DFT results

Cu3Au-type VIr3, (111) surface, slab thickness = 8.8 Å by DFT (PBE) (remark: doubtful: it includes the strain energy of another functional's geometry) -> surface formation energy 2.76 J/m^2
rock-salt NaCl, (110) surface, slab thickness = 10.0 Å by DFT (r2SCAN) (remark: doubtful: it includes the strain energy of another functional's geometry) -> surface formation energy 0.39 J/m^2; vs expt.: NaCl (Fm-3m): surface energy 0.3 J/m² (in air, splitting)
K2PtC2 (P-3m1, #164), (11-20) surface, slab thickness = 7.6 Å by DFT (PBEsol) -> surface formation energy 0.40 J/m^2
WMoSi4 (P4/mmm), (101) surface, 11.9 Å film by PW91 (remark: doubtful: it includes the strain energy of another functional's geometry) -> surface formation energy 2.09 J/m^2
CoNiSbI (P3m1), (11-20) surface, 3.9 Å film by DFT (PBE) (remark: doubtful: it includes the strain energy of another functional's geometry) -> surface formation energy 0.25 J/m^2
TiVSi4 (P2/c, #13), (001) surface, slab thickness = 11.5 Å by MACE-MPA-0 (machine-learned potential) -> surface formation energy 2.03 J/m^2
Nb3VC2 (P3m1), (11-20) surface, 4.6 Å film by DFT (PBE) -> surface formation energy 2.92 J/m^2
SrFe2As2 (I4/mmm, #139), (101) surface, slab thickness = 7.5 Å by DFT (LDA) (remark: doubtful: it includes the strain energy of another functional's geometry) -> surface formation energy 1.35 J/m^2